rock-salt TaC (Fm-3m), Ge on Ta's site by RPBE (remark: not checked against measurements) -> elastic dipole P, with P_ij = P δ_ij (positive for expansion of the host) 1.4 eV
pristine Al(110), recoil ejection of Al from the surface, kick along the outward normal to the Al atom, which has 7 Al-Al bonds to the surface and is outermost, 0.90 nm² cell at 0 K by r2SCAN molecular dynamics (remark: this method missed its lab check on differences between elements' cohesive energies) -> threshold recoil energy 3.97 eV, recoil-threshold to frozen-atom-removal energy ratio 1.03
gas-phase dissociation YCl2(NHMe) → YCl(NHMe) + Cl by B2GP-PLYP-D3(BJ)//ωB97X-D3(BJ) (remark: not checked against measurements) -> D_0 5.35 eV
otherwise clean Si₀.₅Ge₀.₅(001)-(2×1) strained to the Si lattice constant (−2.0%), reaction H* + H* → H2(g) (recombinative desorption) at the two atoms of one dimer (Ge-H and Ge-H), 2.36 nm² simulation cell by HSE06-D3(BJ)//r2SCAN+rVV10 (remark: r2SCAN+rVV10 missed its lab check on barriers; a higher saddle may lie on the way; one random arrangement of the alloy; other bonds change too; the surface rearranged as it relaxed) -> E_a 2.00 eV, barrier for the back reaction of the adsorbed products 0.91 eV
pristine Ru(0001), (cyclopentadienyl)tris(dimethylamido)hafnium adsorbed on a full inhibitor layer of hexafluoroacetylacetone (enol) (bound by Hhfac → C5HO2F6* + ½ H2; 2.5 per nm²), less one molecule per cell,, 1.57 nm² periodic slab model by r2SCAN+rVV10 -> shortest distance from the molecule's C to the surface's Ru 2.18 angstrom, minimum Hf(molecule)–F(inhibitor) distance 2.36 angstrom, precursor Hf height relative to the top of the undisturbed layer (highest heavy atom) 0.5 angstrom, Bader net charge of the adsorbate 0.51 e
H/Si(110) at a coverage of one H on every top-layer Si atom, etch step (*Si)(*SiH)2SiH + HF(g) + HF(g) → (*Si)(*SiH)2SiF + HF(g) + H2(g) (HF replacing H, with a second HF as the proton's relay), lateral cell size: 1.25 nm² by r2SCAN+rVV10 (remark: its k-points omit Γ, so the gap may be too wide) -> slab HOMO energy vs. vacuum before the reaction step -5.31 eV, vacuum-referenced lowest unoccupied eigenvalue of the slab prior to the step -3.23 eV, highest occupied energy level of the slab relative to vacuum after the reaction step and removal of any gaseous product -5.45 eV
amorphous Al₂O₃ with 7.2 OH/nm², reaction MoF6 → MoF5* + F* at a full inhibitor layer of butylphosphonic acid (bound by BuPO3H2 + OH* → PC4H10O3* + H2O; 5.4 per nm²), less one molecule per cell,, 1.11 nm² supercell, gas pressure 10 Pa by transition-state theory on optB88-vdW//r2SCAN+rVV10 (remark: not checked against measurements; a higher saddle may lie on the way; an unconfirmed saddle; one patch of a glass that a learned potential made; the product can fall back, so it assumes a further step that takes 1 s; the reference layer relaxed to a lower form; the slab has a lower form; with estimated vibrations) -> base-10 logarithm of the per-site net rate in s⁻¹ at 250 °C, assuming no competing reactions -4.8, base-10 logarithm of the per-site net rate in s⁻¹ at 400 °C, assuming no competing reactions -4.7, base-10 logarithm of the per-site net rate in s⁻¹ at 550 °C, assuming no competing reactions -6.1
Mg2Pb (Pnma), r2SCAN structure, axes b < a < c by LAK -> Sharvin conductance per unit area through the (001) plane 0.253 ×10¹⁵ S/m², Sharvin conductance per unit area through the (100) plane 0.293 ×10¹⁵ S/m², Sharvin conductance per unit area through the (010) plane 0.312 ×10¹⁵ S/m², Sharvin conductance per unit area through the (110) plane 0.320 ×10¹⁵ S/m², Sharvin conductance per unit area through the (101) plane 0.283 ×10¹⁵ S/m², Sharvin conductance per unit area through the (011) plane 0.312 ×10¹⁵ S/m²
amorphous indium gallium zinc oxide with an atomic ratio of In:Ga:Zn = 1:2:1, O atom (bonded to 2 Ga and 2 Zn at 1.89 to 2.17 Å), quenched, defect-free, sample ID 3 by r²SCAN (remark: such values missed their lab check; a learned potential made the glass) -> electric quadrupole coupling constant C_Q of the O-17 nucleus 4.34 MHz, asymmetry parameter of the nuclear quadrupole interaction 0.73
complex of Ni(CH₂CHCH₂)(SiH₃) with CH₃CHCH₂ resulting from gas-phase silyl group transfer between Ni(CH₂CHCH₂)₂ and SiH₄, singlet spin state by PBE0-D3(BJ)//ωB97X-D3(BJ) (remark: not checked against measurements) -> enthalpy minus the summed enthalpies of the isolated reactants, all at 298 K -65.2 kJ/mol
amorphous SiOCN network in which 11% of the atoms are hydrogen (simulation cell Si₄₀O₄₀N₁₈C₁₀H₁₄), one NH3 molecule by r2SCAN+rVV10 (remark: not checked against measurements; the glass is a bond-switching model) -> median percolation barrier for permeation through 5 glass cells, each measured from the free gas 0.39 eV, permeation barrier including zero-point energy, from the gas phase to the top of the easiest path through the glass (median over 5 cells) 0.51 eV, overall diffusion barrier along the optimal minimum-energy path (MEP) through the glass, referenced to the lowest-energy site (5-cell median) 1.16 eV, ZPE-corrected diffusion barrier (highest point on the lowest-barrier path through the glass, relative to the most stable site, median of 5 cells) 1.20 eV
a-InGaZnO₄, In atom (bonded to 4 O; to 5 O without the defect; 2.97 Å from the defect) at interstitial H (charge +1; as a hydroxyl; nearest metals Zn at 2.2 Å, Zn at 2.4 Å, Zn at 2.7 Å, In at 2.7 Å and In at 2.9 Å) by HSE06 on r2SCAN geometries (remark: such values missed their lab check, which had only other elements; a learned potential made the glass; the sign means little, as η is near 1) -> quadrupole coupling constant C_Q of ¹¹⁵In 53 MHz